We ran DFT-PBE on the (001) facet of pyrite-type Bi2Pt (10.3 Å thick) and found that its average DOS within approximately ±0.2 eV of the Fermi level is 0.447 states/eV per atom.
We ran WC on the (100) facet of LaMnRuSi2 (space group No. 119) (8.1 Å thick) and found that its average DOS within approximately ±0.2 eV of the Fermi level is 0.625 states/eV per atom, its degree of spin polarisation around E_F is -0.87 % and its maximum atom-resolved spin moment is 3.223 μ_B.
When Ru2RhCo2 (space group R3m) is calculated with DFT-PBEsol, the average DOS within approximately ±0.2 eV of the Fermi level is 1.349 states/eV per atom, the degree of spin polarisation around E_F is -4.40 % and the maximum atom-resolved spin moment is 1.385 μ_B.
When CHf2N3Ti2 (space group No. 166) is calculated with DFT-PBE, the average DOS within approximately ±0.2 eV of the Fermi level is 0.342 states/eV per atom.
When the (001) surface of PtSn4 (space group Ccce) (9.8 Å film) is calculated with DFT-PBE, the average DOS within approximately ±0.2 eV of the Fermi level is 0.575 states/eV per atom.
When the (100) facet of CoFe (space group No. 65) (7.0 Å thick) is calculated with DFT (LDA), the average DOS within approximately ±0.2 eV of the Fermi level is 1.092 states/eV per atom, the degree of spin polarisation around E_F is -69.75 % and the maximum atom-resolved spin moment is 3.067 μ_B.
We ran SCAN on NbC (space group F-43m) and found that its average DOS within approximately ±0.2 eV of the Fermi level is 0.411 states/eV per atom and its average Fermi velocity is 6.168 10⁵ m/s.
We ran DFT-r2SCAN on HfTiGeSi3 (space group C2) and found that its average DOS within approximately ±0.2 eV of the Fermi level is 0.323 states/eV per atom.